RPBE run on Au diffusion along the coincidence interface of Cu(111) with Si-terminated 3C-SiC(111), coincidence-site match of 13:9 surface cells, θ = 13.9°, SiC strain -1.4%, -1.4% (remark: the same calculation in r2SCAN missed its lab check; an idealized interface) finished: activation energy Q for diffusion parallel to [-101], incl. any defect formation = 1.57 eV, activation energy Q for diffusion parallel to [1-21], incl. any defect formation = 1.57 eV, minimum activation energy over directions, referenced to bulk diffusion = 0.00 eV, effective boundary activation energy with segregation, Qgb + E_seg, minus the bulk activation energy (lowest-Q direction) = -0.40 eV
DFT-r2SCAN run on grain boundary diffusion of C along the Σ5 (310)[001] symmetric tilt grain boundary in fcc Cu (remark: this method missed its lab check) finished: activation energy Q for diffusion parallel to [001], incl. any defect formation = 0.76 eV, activation energy Q for diffusion parallel to [1-30], incl. any defect formation = 1.15 eV, minimum activation energy over directions, referenced to bulk diffusion = -0.40 eV, effective boundary activation energy with segregation, Qgb + E_seg, minus the bulk activation energy (lowest-Q direction) = -1.36 eV
RPBE run on diffusion of Si along a Σ9 (114)[1-10] symmetrical tilt grain boundary in body-centred cubic Mo (remark: the same calculation in r2SCAN missed its lab check) finished: activation energy Q for diffusion parallel to [1-10], incl. any defect formation = 1.97 eV, activation energy Q for diffusion parallel to [22-1], incl. any defect formation = 3.68 eV
RPBE run on Nb self-diffusion along the Σ5 (310)[001] symmetric tilt grain boundary in bcc Nb (remark: the same calculation in r2SCAN missed its lab check; may depend on the cell's width) finished: activation energy Q for diffusion parallel to [1-30], incl. any defect formation = 1.31 eV, minimum activation energy over directions, referenced to bulk diffusion = -2.82 eV
DFT-r2SCAN run on bulk diffusion of Ru in Ir (remark: this method missed its lab check; not relaxed in its magnetic state) finished: diffusion activation energy Q, including any defect formation = 4.42 eV
RPBE run on grain boundary diffusion of Sn along the Σ5 (210)[001] symmetric tilt grain boundary in fcc Rh (remark: the same calculation in r2SCAN missed its lab check) finished: activation energy Q for diffusion parallel to [001], incl. any defect formation = 1.83 eV, activation energy Q for diffusion parallel to [1-20], incl. any defect formation = 2.29 eV, minimum activation energy over directions, referenced to bulk diffusion = -1.33 eV, effective boundary activation energy with segregation, Qgb + E_seg, minus the bulk activation energy (lowest-Q direction) = -1.92 eV
RPBE run on Si diffusion in bulk hcp Ru (remark: the same calculation in r2SCAN missed its lab check) finished: diffusion activation energy Q, including any defect formation = 4.01 eV
DFT-PBEsol run on diffusion of N along a Σ9 (114)[1-10] symmetrical tilt grain boundary in body-centred cubic Ta (remark: the same calculation in r2SCAN missed its lab check) finished: activation energy Q for diffusion parallel to [1-10], incl. any defect formation = 2.02 eV, activation energy Q for diffusion parallel to [22-1], incl. any defect formation = 2.02 eV, minimum activation energy over directions, referenced to bulk diffusion = 0.47 eV, effective boundary activation energy with segregation, Qgb + E_seg, minus the bulk activation energy (lowest-Q direction) = -0.09 eV
DFT-PBEsol run on Ag diffusion along the coincidence interface of Cu(111) with Ru(0001), heterointerface cell of 13:12 surface cells at 16.1°, Ru lattice strained to fit by -2.7% and -2.7% (remark: the same calculation in r2SCAN missed its lab check; an idealized interface) finished: activation energy Q for diffusion parallel to [-101], incl. any defect formation = 1.67 eV, activation energy Q for diffusion parallel to [1-21], incl. any defect formation = 1.67 eV, minimum activation energy over directions, referenced to bulk diffusion = -0.25 eV, effective boundary activation energy with segregation, Qgb + E_seg, minus the bulk activation energy (lowest-Q direction) = -0.29 eV
RPBE run on Bi diffusion along the coincidence-site-lattice interface between Rh(111) and O-terminated α-quartz SiO2(0001), coincidence-site match of 13:4 surface cells, θ = 13.9°, SiO2 strain -1.5%, -1.5% (remark: the same calculation in r2SCAN missed its lab check; an idealized interface) finished: activation energy Q for diffusion parallel to [-101], incl. any defect formation = 2.28 eV, activation energy Q for diffusion parallel to [1-21], incl. any defect formation = 2.28 eV
DFT-r2SCAN run on Hf diffusion along the coincidence interface of Cu(111) with bcc Ta(110), heterointerface cell of 14:10 surface cells at 10.2°, Ta lattice strained to fit by 3.1% and -2.7% (remark: this method missed its lab check; an idealized interface) finished: activation energy Q for diffusion parallel to [-101], incl. any defect formation = 1.72 eV, activation energy Q for diffusion parallel to [1-21], incl. any defect formation = 1.72 eV, minimum activation energy over directions, referenced to bulk diffusion = 0.07 eV, effective boundary activation energy with segregation, Qgb + E_seg, minus the bulk activation energy (lowest-Q direction) = -0.35 eV
DFT-r2SCAN run on F diffusion along the coincidence interface of Rh(111) with N-terminated WC-type TaN(0001), matched at 16:13 surface cells, rotated by 13.9°, TaN strained by 1.5% and 1.5% (remark: this method missed its lab check; an idealized interface) finished: activation energy Q for diffusion parallel to [-101], incl. any defect formation = 1.98 eV, activation energy Q for diffusion parallel to [1-21], incl. any defect formation = 1.98 eV
RPBE run on S diffusion along the coincidence interface of Ir(111) with O-terminated α-quartz SiO2(0001), matched at 13:4 surface cells, rotated by 13.9°, SiO2 strained by -0.4% and -0.4% (remark: the same calculation in r2SCAN missed its lab check; an idealized interface) finished: activation energy Q for diffusion parallel to [-101], incl. any defect formation = 1.77 eV, activation energy Q for diffusion parallel to [1-21], incl. any defect formation = 1.77 eV, minimum activation energy over directions, referenced to bulk diffusion = -0.86 eV, effective boundary activation energy with segregation, Qgb + E_seg, minus the bulk activation energy (lowest-Q direction) = -3.74 eV
RPBE run on Mn diffusion along the coincidence interface between Cu (111) and the O-terminated (0001) face of α-Al2O3, coincidence-site match of 13:4 surface cells, θ = 13.9°, Al2O3 strain -4.2%, -4.2% (remark: the same calculation in r2SCAN missed its lab check; an idealized interface; metastable, as the host can rebuild around the defect) finished: activation energy Q for diffusion parallel to [-101], incl. any defect formation = 1.27 eV, activation energy Q for diffusion parallel to [1-21], incl. any defect formation = 1.27 eV, minimum activation energy over directions, referenced to bulk diffusion = -0.38 eV, effective boundary activation energy with segregation, Qgb + E_seg, minus the bulk activation energy (lowest-Q direction) = -2.92 eV
DFT-r2SCAN run on O diffusion along the Ir(111)/N-terminated TiN(111) coincidence interface, coincidence-site match of 16:13 surface cells, θ = 13.9°, TiN strain 0.8%, 0.8% (remark: this method missed its lab check; an idealized interface; metastable, as the host can rebuild around the defect; some host atoms leave their sites in the lowest form) finished: activation energy Q for diffusion parallel to [-101], incl. any defect formation = 1.75 eV, activation energy Q for diffusion parallel to [1-21], incl. any defect formation = 1.75 eV, minimum activation energy over directions, referenced to bulk diffusion = -1.12 eV, effective boundary activation energy with segregation, Qgb + E_seg, minus the bulk activation energy (lowest-Q direction) = -3.67 eV
DFT-r2SCAN run on diffusion of hydrogen along the Σ3 (112)[1-10] symmetrical tilt grain boundary in face-centered cubic aluminum (remark: this method missed its lab check) finished: activation energy Q for diffusion parallel to [1-10], incl. any defect formation = 0.13 eV, activation energy Q for diffusion parallel to [11-1], incl. any defect formation = 0.29 eV, minimum activation energy over directions, referenced to bulk diffusion = -0.09 eV, effective boundary activation energy with segregation, Qgb + E_seg, minus the bulk activation energy (lowest-Q direction) = -0.43 eV